{"compound": "Ni₃Rb₂S₄", "space_group": "Fmmm", "method": "r²SCAN+rVV10", "average volume per atom [Å³ per atom]": 21.6}